Simulation summary

Zn on Hf's site near the interface of amorphous HfO2 on amorphous In3GaZn2O8 (2.0 Å into the amorphous HfO2 from interface 1, at a site bonded to 8 O) was studied in hybrid DFT (HSE06) (remark: one site in one model; a metastable level; involves a charge at which the stack's own anions bond to each other; not converged with the cell's size; this method missed its lab check), where its +2/+1 trap level above the valence band edge of amorphous In3GaZn2O8 equals 1.76 eV, its trap depth below the conduction band of amorphous In3GaZn2O8, +2/+1 transition equals 0.51 eV, its +2/+1 trap level above the valence band edge of amorphous HfO2 equals 2.19 eV and its trap depth below the conduction band of amorphous HfO2, +2/+1 transition equals 3.36 eV.
Within TASK, N on O's site near the interface of amorphous Al2O3 on amorphous In3GaZn2O8 (6.9 Å into the amorphous In3GaZn2O8 from interface 1) (remark: one site in one model; a metastable level in HSE06; the glass itself may hold the carrier; the same calculation in HSE06 missed its lab check) is found to have a 0/-1 trap level above the valence band edge of amorphous In3GaZn2O8 of 0.21 eV.